Simulation summary

When tetragonal NaMnP (P4/nmm) is calculated with r²SCAN, the occupation n_3d per Mn atom is 5.6, the Mn 3d-band center vs. VBM (occupied states) is -2.93 eV, the occupation n_3p per P atom is 4.5 and the P 3p-band center vs. VBM (occupied states) is -2.84 eV.
We ran r²SCAN on monoclinic Y2Zn2Ga (C2/m) and found that its occupation n_4p per Ga atom is 3.1 and its gallium 4p band centre (filled states only, Fermi level at zero) is -2.24 eV.
We ran r2SCAN+rVV10 on monoclinic TlGdP2S6 (P21) and found that its occupation n_6s per Tl atom is 2.0, its Tl 6s-band center vs. VBM (occupied states) is -3.64 eV, its occupation n_6p per Tl atom is 0.9, its occupation n_5d per Gd atom is 1.7, its occupation n_4f per Gd atom is 7.1 and its Gd 4f-band center vs. VBM (occupied states) is -4.96 eV.
We ran r2SCAN+rVV10 on orthorhombic Cs2ZnSiS4 (Fddd) and found that its occupation n_5p per Cs atom is 6.0, its Cs 5p-band center vs. VBM (occupied states) is -7.74 eV, its occupation n_3d per Zn atom is 10, its Zn 3d-band center vs. VBM (occupied states) is -5.86 eV, its occupation n_3p per Si atom is 2.2 and its occupation n_3p per S atom is 5.0.
When orthorhombic Ti2Al (Pnma) is calculated with r²SCAN, the occupation n_3d per Ti atom is 2.9, the titanium 3d band centre (filled states only, Fermi level at zero) is -1.19 eV, the occupation n_3p per Al atom is 2.5 and the aluminum 3p band centre (filled states only, Fermi level at zero) is -2.39 eV.
We ran r²SCAN on rhombohedral Na3Y3PtO8 (R-3m) and found that its occupation n_4d per Y atom is 1.2, its Y 4d-band center vs. VBM (occupied states) is -3.03 eV, its occupation n_5d per Pt atom is 7.7, its Pt 5d-band center vs. VBM (occupied states) is -3.27 eV, its occupation n_2p per O atom is 5.0 and its O 2p-band center vs. VBM (occupied states) is -2.49 eV.
We ran r²SCAN on trigonal ordered ScPt2Ga0.5Al0.5 (P-3m1) and found that its occupation n_4p per Ga atom is 2.3, its gallium 4p band centre (filled states only, Fermi level at zero) is -3.86 eV, its occupation n_3p per Al atom is 2.2 and its aluminum 3p band centre (filled states only, Fermi level at zero) is -3.84 eV.
We ran r²SCAN on LaMg4Cu (P-62m) and found that its occupation n_5d per La atom is 3.1, its lanthanum 5d band centre (filled states only, Fermi level at zero) is -1.23 eV, its occupation n_4f per La atom is 0.1, its lanthanum 4f band centre (filled states only, Fermi level at zero) is -1.04 eV, its occupation n_3d per Cu atom is 9.8 and its copper 3d band centre (filled states only, Fermi level at zero) is -2.97 eV.
When tetragonal Ti2VAuN (P4/mmm) is calculated with r²SCAN, the occupation n_2p per N atom is 4.2 and the nitrogen 2p band centre (filled states only, Fermi level at zero) is -5.61 eV.
When monoclinic SrSn2F6 (C2/c) is calculated with r²SCAN, the occupation n_5s per Sn atom is 1.6, the Sn 5s-band center vs. VBM (occupied states) is -3.34 eV, the occupation n_5p per Sn atom is 0.9, the Sn 5p-band center vs. VBM (occupied states) is -3.34 eV, the occupation n_2p per F atom is 5.7 and the F 2p-band center vs. VBM (occupied states) is -4.03 eV.
We ran r²SCAN on orthorhombic MgPtGa2 (Cmcm) and found that its occupation n_5d per Pt atom is 9.1, its platinum 5d band centre (filled states only, Fermi level at zero) is -4.05 eV, its occupation n_4s per Ga atom is 1.2, its gallium 4s band centre (filled states only, Fermi level at zero) is -6.68 eV, its occupation n_4p per Ga atom is 2.4 and its gallium 4p band centre (filled states only, Fermi level at zero) is -3.74 eV.
When orthorhombic K2ZnGeO4 (Pca21) is calculated with r²SCAN, the occupation n_3p per K atom is 6.0, the K 3p-band center vs. VBM (occupied states) is -11.87 eV, the occupation n_3d per Zn atom is 9.9, the Zn 3d-band center vs. VBM (occupied states) is -3.87 eV, the occupation n_4s per Ge atom is 0.5 and the Ge 4s-band center vs. VBM (occupied states) is -6.57 eV.
We ran r²SCAN on orthorhombic Ga2GeO4 (Ama2) and found that its occupation n_4p per Ge atom is 1.2, its Ge 4p-band center vs. VBM (occupied states) is -2.75 eV, its occupation n_2p per O atom is 4.9 and its O 2p-band center vs. VBM (occupied states) is -3.36 eV.
When orthorhombic TaFeAl (Imma) is calculated with r²SCAN, the occupation n_5d per Ta atom is 4.1, the tantalum 5d band centre (filled states only, Fermi level at zero) is -2.03 eV, the occupation n_3d per Fe atom is 6.8, the iron 3d band centre (filled states only, Fermi level at zero) is -2.52 eV, the occupation n_3p per Al atom is 2.5 and the aluminum 3p band centre (filled states only, Fermi level at zero) is -3.55 eV.
When monoclinic AgGeF5 (C2/c) is calculated with r²SCAN, the occupation n_4d per Ag atom is 10, the Ag 4d-band center vs. VBM (occupied states) is -0.35 eV, the occupation n_4s per Ge atom is 0.5, the Ge 4s-band center vs. VBM (occupied states) is -9.34 eV, the occupation n_4p per Ge atom is 0.7 and the Ge 4p-band center vs. VBM (occupied states) is -6.39 eV.
When monoclinic KEu(NH2)3 (P21/c) is calculated with r²SCAN, the occupation n_2p per N atom is 4.3, the nitrogen 2p band centre (filled states only, Fermi level at zero) is -5.83 eV, the occupation n_1s per H atom is 0.4 and the hydrogen 1s band centre (filled states only, Fermi level at zero) is -8.69 eV.
We ran r²SCAN on monoclinic Zr2TiNi4As4 (Pm) and found that its occupation n_4s per As atom is 1.6, its arsenic 4s band centre (filled states only, Fermi level at zero) is -12.24 eV, its occupation n_4p per As atom is 3.8 and its arsenic 4p band centre (filled states only, Fermi level at zero) is -4.44 eV.
When monoclinic MoTe2O7 (P21/c) is calculated with r²SCAN, the occupation n_2p per O atom is 4.9 and the O 2p-band center vs. VBM (occupied states) is -2.59 eV.
We ran r²SCAN on tetragonal BeInAlS4 (I-4) and found that its occupation n_5s per In atom is 0.9, its In 5s-band center vs. VBM (occupied states) is -5.54 eV, its occupation n_5p per In atom is 1.5, its occupation n_3p per Al atom is 1.6, its occupation n_3p per S atom is 4.6 and its S 3p-band center vs. VBM (occupied states) is -2.01 eV.
We ran r2SCAN+U on orthorhombic CaV2O5 (Pmmn) and found that its occupation n_3d per V atom is 3.0, its V 3d-band center vs. VBM (occupied states) is -3.80 eV, its occupation n_2p per O atom is 5.0 and its O 2p-band center vs. VBM (occupied states) is -4.19 eV.
We ran r²SCAN on cubic Y3ZnC (Pm-3m) and found that its occupation n_4d per Y atom is 2.0, its yttrium 4d band centre (filled states only, Fermi level at zero) is -1.60 eV, its occupation n_3d per Zn atom is 10, its zinc 3d band centre (filled states only, Fermi level at zero) is -6.58 eV, its occupation n_2p per C atom is 3.4 and its carbon 2p band centre (filled states only, Fermi level at zero) is -2.01 eV.
When triclinic Cd(CH4N2S)2(SCN)2·2H2O (P-1) is calculated with r2SCAN+rVV10, the occupation n_4d per Cd atom is 10, the Cd 4d-band center vs. VBM (occupied states) is -7.18 eV, the occupation n_2p per C atom is 2.0, the C 2p-band center vs. VBM (occupied states) is -4.85 eV, the occupation n_2p per O atom is 5.0 and the O 2p-band center vs. VBM (occupied states) is -4.54 eV.
We ran r²SCAN on tetragonal LaPtInGa2 (P4/nmm) and found that its occupation n_5s per In atom is 1.0, its indium 5s band centre (filled states only, Fermi level at zero) is -5.86 eV, its occupation n_5p per In atom is 1.9, its indium 5p band centre (filled states only, Fermi level at zero) is -3.73 eV, its occupation n_4s per Ga atom is 1.1 and its gallium 4s band centre (filled states only, Fermi level at zero) is -6.57 eV.
We ran r²SCAN on ZnO (P63mc) and found that its occupation n_3d per Zn atom is 9.9, its Zn 3d-band center vs. VBM (occupied states) is -4.63 eV, its occupation n_2p per O atom is 5.4 and its O 2p-band center vs. VBM (occupied states) is -3.14 eV.